- TiVAl2 (I4/mmm), neutral vacancy on the Al sublattice, 36-atom supercell, referenced to the pure elements: HSE06 (remark: doubtful: it includes the strain energy of another functional's geometry) formation energy E_f 3.31 eV
- Sc2NbSi2 (P4/mbm), (100) surface, 13.7 Å film: PBEsol surface energy γ 2.34 J m-2
- Ti6Co2NiPd3 (Cmmm): EAM (force field) bulk modulus K 131 GPa
- LaAuAgGe2 (I-4m2), Ni dopant on an Au site, 20% Ni-doped: r2SCAN+rVV10 electronic DOS in a window of about ±0.4 eV centered on the Fermi energy 0.296 states/eV per atom
- CaMnF6 (Fm-3m), Ga dopant on a Mn site, substitution level 1/4: r2SCAN (remark: doubtful: two programs disagree under PBEsol) ΔE_sub 2.95 eV
- MgV2Cl6 (C2/m): MACE-MPA-0+D3(BJ) (machine-learned potential) (remark: not the ground state) isotropic shear modulus μ (Hill approximation) 13.27 GPa, VRH Young's modulus 34.09 GPa, Hill-averaged Poisson ratio 0.285
- Hf4Ti4C5 (R3m), Mo dopant on a Ti site (3-fold site), 25% Mo-doped: r2SCAN+SOC electronic DOS in a window of about ±0.4 eV centered on the Fermi energy 0.335 states/eV per atom
- (11-20)-oriented ordered CdS0.75Te0.25 surface (R3m), 4.2 Å thick: BLYP+D3 computed minimum direct energy gap 2.289 eV
- rock-salt SrS (Fm-3m), (110) surface, 10.6 Å film: r2SCAN conduction band minimum below the vacuum level 1.78 eV
- WMoSSe3 (Pmm2), neutral Mo antisite on the Se site (site 2 of 3), 48-atom supercell, referenced to the pure elements: LDA (remark: doubtful: it includes the strain energy of another functional's geometry) formation energy E_f 5.24 eV
- Na2Ga2GeSe6 (Fdd2), Al substituting for Ge, 1 in 4: HSE06 ΔE_sub -0.37 eV
- PtAu3 (P4/mmm): r2SCAN formation energy per atom 0.02 eV atom⁻¹
- MnSbTe (P3m1), sheet, 1 layer: HSE06 E_vac − E_F 4.90 eV
- Ba2SeH2 (P-3m1): GLLB-SC reciprocal of the direction-averaged inverse hole effective mass 0.901 m_0
- FeAg3F7 (Cm): PBEsol electronic DOS in a window of about ±0.4 eV centered on the Fermi energy 0.339 states/eV per atom, spin polarisation near the Fermi level 45.18 %, highest spin moment of any atom 3.779 μB
- Zr2Ir3PtSi4 (C222), Hf dopant on a Zr site, substitution level 1/6: PBEsol ΔE_sub 0.42 eV